formula & symmetry & theory & result \\
\hline
K$_{5}$H$_{4}$F & #71 & DFT-r2SCAN & volume 21.6 Å³/atom \\
chalcopyrite BeGeP$_{2}$ & - & DFT-r2SCAN & elastic constant C44 84.92 GPa; highest zone-centre vibration of the computed cell 598.3 cm⁻¹; Poisson's ratio (Hill average) 0.191; longitudinal speed of sound in a polycrystal 7.370 km/s; transverse speed of sound in a polycrystal 4.554 km/s; elastic Debye temperature 576.4 K \\